Q: What does B2GP-PLYP-D3(BJ)//ωB97X-D3(BJ) give for the gas-phase dissociative electron attachment e⁻ + i-C4H10 → iBu⁻ + H (parent molecule: isobutane) (remark: not checked against measurements)?
A: The thermochemical threshold energy at 0 K is 4.24 eV.

Task: estimate the r2SCAN-D4//ωB97X-D3(BJ) result for the reaction TeCl(NH$_{2}$)(g) + e⁻ → Te(NH$_{2}$)(g) + Cl⁻(g) (remark: not checked against measurements).
Answer: thermochemical threshold energy at 0 K -0.79 eV

Q: What does r2SCAN-D4//ωB97X-D3(BJ) give for the O-loss channel forming SCl⁻ in DEA to gaseous SOCl (remark: not checked against measurements)?
A: The thermochemical threshold energy at 0 K is 2.68 eV.

Q: What does ωB97M-V//ωB97X-D3(BJ) give for the gas-phase ion-pair formation e⁻ + SiF3(NH2) → SiF3⁺ + NH2⁻ + e⁻ (remark: not checked against measurements)?
A: The thermochemical threshold energy at 0 K is 13.48 eV.

Task: estimate the ωB97M-V//ωB97X-D3(BJ) result for the F⁻ + CClI⁺ ion-pair channel of gas-phase CFClI under electron impact (remark: not checked against measurements).
Answer: thermochemical threshold energy at 0 K 9.55 eV

Task: estimate the CCSD(T)//ωB97X-D3(BJ) result for the gas-phase dissociative ionization e⁻ + Mg(OH)(OEt) → Mg(OH)⁺ + OEt + 2 e⁻ (remark: not checked against measurements; a structure keeps a stray imaginary mode).
Answer: thermochemical threshold energy at 0 K 11.54 eV

Task: estimate the ωB97M-V//ωB97X-D3(BJ) result for the gas-phase electron-impact dissociative ionization e + GeH$_{4}$ → GeH$_{3}$⁺ + H + 2e (remark: not checked against measurements).
Answer: thermochemical threshold energy at 0 K 11.45 eV

Task: estimate the CCSD(T)//ωB97X-D3(BJ) result for the electron-induced heterolysis SiF(NH$_{2}$)$_{3}$ → SiF(NH$_{2}$)$_{2}$⁺ + NH$_{2}$⁻ in the gas phase (remark: not checked against measurements).
Answer: thermochemical threshold energy at 0 K 10.52 eV

Q: What does CCSD(T)//ωB97X-D3(BJ) give for the gas-phase ion-pair formation e⁻ + TiMeF → TiF⁺ + CH3⁻ + e⁻ (remark: not checked against measurements)?
A: The thermochemical threshold energy at 0 K is 9.72 eV.

Task: estimate the PBE0-D3(BJ)//ωB97X-D3(BJ) result for the F⁻ + ZrCl⁺ ion-pair channel of gas-phase ZrFCl under electron impact (remark: not checked against measurements).
Answer: thermochemical threshold energy at 0 K 10.06 eV

Q: What does PBE0-D3(BJ)//ωB97X-D3(BJ) give for the gas-phase dissociative electron attachment e⁻ + TiF4(NMe3) → TiF4⁻ + NMe3 (remark: not checked against measurements)?
A: The thermochemical threshold energy at 0 K is -0.67 eV.

Task: estimate the B2GP-PLYP-D3(BJ)//ωB97X-D3(BJ) result for the gas-phase dissociative electron attachment e⁻ + SnMe3Ph → SnMe3 + Ph⁻ (remark: not checked against measurements).
Answer: thermochemical threshold energy at 0 K 2.44 eV

Q: What does r2SCAN-D4//ωB97X-D3(BJ) give for the gas-phase dissociative electron attachment e⁻ + SiCl2(OSiMe3) → SiCl(OSiMe3) + Cl⁻ (remark: not checked against measurements)?
A: The thermochemical threshold energy at 0 K is -0.47 eV.

Q: What does PBE0-D3(BJ)//ωB97X-D3(BJ) give for the gas-phase dissociative ionization e⁻ + SnF3Cl → SnF2Cl⁺ + F + 2 e⁻ (remark: not checked against measurements)?
A: The thermochemical threshold energy at 0 K is 13.95 eV.

Task: estimate the PBE0-D3(BJ)//ωB97X-D3(BJ) result for the gas-phase DEA channel RhCl(PF$_{3}$) + e⁻ → RhCl⁻ + PF$_{3}$ (remark: not checked against measurements; a ground state's spin is unsure).
Answer: thermochemical threshold energy at 0 K 0.40 eV

Task: estimate the CCSD(T)//ωB97X-D3(BJ) result for the reaction CHF$_{2}$Cl(g) + e⁻ → CHFCl(g) + F⁻(g) (remark: not checked against measurements).
Answer: thermochemical threshold energy at 0 K 1.70 eV